Compound	Space group	Case	experiment	Theory	Remark	Result
AlBNAs	P-6m2, hexagonal	-	-	DFT-LDA	-	formation energy -0.32 eV/atom
Nb2MoN3	P-6m2, hexagonal	on the lattice of W2MoN3	-	DFT (PBEsol)	-	resistivity times mean free path, ρλ (along c) 14.28 10⁻¹⁶ Ω m²
SrPtSb	P-6m2	on the lattice of BaPtSb	-	DFT (PBEsol)	without LO-TO splitting	highest zone-center phonon frequency 178 cm-1
Ba2BiSbS6	C2/m, monoclinic	-	-	DFT (PBE)	-	formation energy -0.93 eV/atom
Li2NbVF6	R3, rhombohedral	+1.12% shear strain between [0001] and [11-20]	-	r2SCAN meta-GGA	doubtful	hole mass (harmonic mean over directions) 3.006 m_e
gallium oxide	R-3, rhombohedral	-	Ga2O3 (α, R-3c): density = 6.44 g/cm³ (X-ray density)	DFT (PBE)	-	density 5.899 g/cm³; mean distance to the nearest neighbour 1.938 Å; lattice constant a 5.093 Å; lattice constant c 14.09 Å; mean distance from the Ga site to its 6 nearest neighbours 2.036 Å
Cr3Fe9O16	Pmm2, orthorhombic	-	-	r2SCAN meta-GGA	-	largest spin moment on one atom 4.040 μB
Ag5PS4Cl2	Amm2	+2.25% shear strain between [001] and [100]	-	DFT (PBEsol)	-	energy relative to the unstrained cell 0.420 meV/atom; shear stress 0.296 GPa
InGa2AlP4	Pm, monoclinic	on the lattice of InGa2AlAs4	-	DFT (PBE)	-	mean distance to the nearest neighbour 2.501 Å; mean distance from the P site to its 4 nearest neighbours 2.537 Å
NaTlCl3	Fm-3m, cubic	-	-	HSE06@PBE	-	computed band gap 1.46 eV
Ba2InPO6	P4/mmm, tetragonal	-	-	PET-OMAD-S (machine-learned potential)	-	bulk modulus 123 GPa
In2GaP3	I-4m2, tetragonal	-3% biaxial strain in the (110) plane	-	PET-MAD-S 1.6 (machine-learned potential)	-	volume 23.1 Å³/atom